DFT results

Calculations on H-decorated In vacancy near the interface of amorphous HfO<sub>2</sub> on amorphous In<sub>2</sub>O<sub>3</sub> (3.0 Å deep in a-In<sub>2</sub>O<sub>3</sub>, measured from interface 1) with HSE (remark: one site in one model; the glass itself may hold the carrier; includes a wider rearrangement of the stack; this method missed its lab check) yield a transition level above valence band of amorphous In2O3 (+4/-1) of 1.07 eV and a transition level above valence band of amorphous In2O3 (-1/-2) of 1.26 eV.